DFT results

TaAu2Pd [Pmmn, orthorhombic] by DFT-PBEsol => 589 nm reflectivity 49.24 %, optical constant k at λ = 589 nm 2.527, refractive index at a wavelength of 193 nm 1.506, optical constant k at λ = 193 nm 2.241
V5TaSiC3 [P3m1, trigonal] by DFT-PBEsol => 589 nm reflectivity 54.01 %, refractive index at a wavelength of 589 nm 3.209, optical constant k at λ = 589 nm 3.193, refractive index at a wavelength of 193 nm 1.667, optical constant k at λ = 193 nm 2.559